DFT results

Q: What does DFT (PBEsol) give for Co₃PtPdNi₇ (Pmmm)?
A: The net magnetization is 0.85 μB/atom.

Q: What does HSE06+D3 give for skippenite (Bi2Se2Te) (R-3m) (+4.5% biaxial strain in the (11-20) plane)?
A: The lattice constant c is 31.41 Å, the mass density is 7.040 g cm⁻³, the average nearest-neighbor distance is 2.926 Å, the min. Bi–1NN distance is 2.847 Å, the largest Bi–ligand distance in the first coordination shell is 3.255 Å and the strain component in the direction normal to (11-20) is -1.742 %.
Measurements on unstrained Bi2Se2Te (tetradymite structure, R-3m) find a density of 7.94 g/cm³ (from X-ray cell). Measurements on unstrained Bi2Se2Te (tetradymite type, R-3m) find a = 4.218, c = 29.24 Å.

Q: What does DFT (PBEsol) give for PbCdSe₂ (P3m1) (at 6 GPa) (remark: doubtful)?
A: The CBM effective mass is 0.70 m0.

Q: What does MACE-MPA-0 (machine-learned potential) give for TiCr₂Ag₉ (P4/mmm) (on the lattice of TiCr2Pt9)?
A: The single-crystal elastic constant C44 is 88.05 GPa, the ν (Hill average) is 0.381, the polycrystalline longitudinal sound velocity is 5.191 km/s, the polycrystalline shear wave velocity is 2.273 km/s and the ΘD (elastic) is 308.3 K.

Task: estimate the HISS result for Ru4Rh2NiAl7 (C2/m) (at 9 GPa).
Answer: theoretical band gap Eg 0.00 eV

Q: What does r2SCAN meta-GGA give for Hf6Ga2C (P4/mmm)?
A: The formation energy is -0.43 eV atom⁻¹.

Q: What does rVV10 give for Hf₂SnV₂Se₁₀ (P-3m1)?
A: The density of states within about 0.4 eV of the Fermi energy is 0.447 states/eV per atom, the spin polarisation in the vicinity of the Fermi level is 68.76 % and the largest local magnetic moment (spin contribution) is 1.340 μ_B.

Task: estimate the DFT (PBEsol) result for BaTa₃O₈ (C2/m) (on the lattice of BaV3O8).
Answer: theoretical band gap Eg 0.00 eV